C dangling bond (backed by three Si) near the interface of nitrided SiO2 on 4H-SiC(11-20), d = 0.8 Å into 4H-SiC from interface 1 by DFT-HSE06 (remark: one site in one model) => total spin magnetisation in charge state 0 1 μB, distance from the C atom to its nearest bonded neighbor, Si, in the 0 charge state 1.838 Å, intrinsic atomic orbital (IAO) partial charge of C in charge state 0 -0.87 e, largest local magnetic moment by Hirshfeld analysis, on C, charge state 0 0.61 μB
hydroxylated (111) surface of MgO with a bridging OH coverage of 13.1 nm⁻², C atom (in C3H9Si; bonded to 3 H and Si; one of 3 alike) of the adsorbed product of the step O-H* + SiMe3(NMe2) → O-SiMe3* + HNMe2, areal coverage of 1.09 per square nanometer by HSE06 ΔSCF on r²SCAN+rVV10 geometries (remark: not checked against measurements; the product may have lower forms) => C 1s core-level shift relative to C bonded to 3 H and one Si in gas-phase SiMe3(NMe2) -1.75 eV
amorphous InGaZnO4 (cooled at 3 K/ps), Zn atom (neighbours O at 1.86, 1.92, 2.06 and 2.08 Å; nearest metal Ga at 2.83 Å; 4.13 Å from the defect) at interstitial H (charge 0; as H on metal; nearest metals In at 2.0 Å, Ga at 2.1 Å, Ga at 2.7 Å, Ga at 2.7 Å and In at 2.8 Å) by DFT-r2SCAN (remark: a learned potential made the glass; the structure isn't a minimum in HSE06; this form is never the stable one in HSE06) => site-projected s spin magnetisation (PAW sphere) 0.000 electrons, p-projected spin density integrated over the atomic PAW sphere 0.003 electrons, nd↑ − nd↓ in the atom's PAW sphere 0.005 electrons
a-HfO2 (6.7 OH/nm²), O atom (bonded to H and O; accepting an H bond from O, donating an H bond to O) of intact adsorbed H2O2, areal coverage of 0.84 per square nanometer by PBEsol ΔSCF on r²SCAN+rVV10 geometries (remark: its lab check passed, but had no case like this; one small patch, and a learned potential made the glass; less sure, as electrons probably drifted into a level that the hole pulls down) => BE(O 1s) relative to E_vac of the surface prior to adsorption (single-line experimental calibration) 537.86 eV, oxygen 1s core-electron binding energy shift (ΔCEBE) from the same level in the substrate 3.35 eV
diamond cubic elemental silicon (Fd-3m, cubic), substitutional Ge neighboring substitutional Sn, charge 0, atom: Si with 3 Si at 2.34 Å and 1 Sn at 2.53 Å, 2.5 Å from the defect by HSE06 ΔSCF on r²SCAN geometries (remark: such values missed their lab check; one k-point can split like atoms by about 0.3 eV; the frozen core may make Si's shifts 10 to 20% too large) => Si 2p XPS chemical shift relative to the defect-free host -0.16 eV
hafnium tin carbide MAX phase (P63/mmc, hexagonal), r2SCAN lattice parameters and atomic positions by LAK + Boltzmann transport with a constant relaxation time (remark: the same calculation in r2SCAN missed its lab check on Hall coefficients for a constant mean free path) => ordinary RH (B ∥ a, B → 0, 295 K) -2.83 ×10⁻¹⁰ m³/C, low-field ordinary Hall coefficient RH at 295 K for B ∥ c -0.912 ×10⁻¹⁰ m³/C, 295 K ordinary Hall coeff. (low field, avg. over directions, − for electrons, + for holes) -2.19 ×10⁻¹⁰ m³/C
a-SiO2 (4.1 OH/nm²), reaction OH* + AcOH → OAc* + H2O (AcOH = acetic acid), 1.45 nm² periodic slab model by r²SCAN+rVV10 (remark: one patch of a glass that a learned potential made; the slab has a lower form) => q_Bader of the reacting Si atom at the transition state 3.36 e, q_Bader of the reacting H atom at the transition state 0.66 e
h-boron nitride, N monovacancy neighboring H in an interstitial position, at the measured lattice, charge +1, spin 1/2, about Cs symmetry, nucleus: B with 2 N at 1.39 to 1.40 Å, with the most spin, mean of 2 alike by PBEsol on HSE06 geometries (remark: this charge is never the stable one) => ¹¹B Fermi contact term A_iso 144 MHz, b(¹¹B) (A∥ = a + 2b) 16.5 MHz, ¹¹B nuclear quadrupole coupling eQV_zz/h -3.85 MHz, ∫(ρ↑ − ρ↓) dV over the atom's Voronoi cell 0.289 electrons
substitutional nitrogen impurity (N_O) in amorphous In-Ga-Zn-O of composition In:Ga:Zn = 5:1:3 by HSE06 (relaxed in HSE06) (remark: a learned potential made the glass; not checked against measurements, and a related check on crystals missed; the sites that gave a value needn't be typical) => SD over sites of the energy of incorporation from ½N2 into an existing oxygen vacancy (charge +2 before, -1 after, Fermi level at the conduction band edge) 0.88 eV
amorphous In-Ga-Zn oxide (In:Ga:Zn = 4:1:1), O atom (bonded to 1 In and 2 Ga; to 2 In and 2 Ga without the defect; 3.56 Å from the defect) at an O vacancy holding two H (charge 0; as two H on metals; the missing O was bonded to 3 In and 1 Ga; nearest metals In at 2.2 Å, In at 2.2 Å, In at 2.2 Å, Ga at 2.3 Å and In at 3.1 Å) by HSE06 on r²SCAN geometries (remark: such values missed their lab check; a learned potential made the glass) => ¹⁷O quadrupolar coupling constant C_Q 4.59 MHz
Ir on W's site in free-standing monolayer 2H-WSe2 by DFT-HSE06 (remark: such values missed their lab check) => (+2/+1) thermodynamic transition level above the valence band edge -0.32 eV, (+2/+1) thermodynamic transition level below the conduction band edge 2.40 eV, ε(+2/+1) vs. vacuum -5.80 eV, (+1/0) thermodynamic transition level above the valence band edge 0.77 eV, donor ionization energy (+1/0) 1.30 eV, ε(+1/0) vs. vacuum -4.70 eV
wurtzite-type AlN with zinc substituted on 8.33% and hafnium on 8.33% of the cation sites, (0001) layer biaxially strained by +3%, one quasi-random Al40Zn4Hf4N48 structure, one polar domain by DFT (LDA) (remark: not checked against measurements) => elastic constant C11 314 GPa, elastic constant C12 114 GPa, elastic constant C13 119 GPa, elastic constant C33 221 GPa, elastic constant C44 115 GPa